Computed values

## orthorhombic Br4 Cu2 K1 Li1 (I222), -1% strain applied along the [010] axis
HISS results
theoretical band gap: 4.02 eV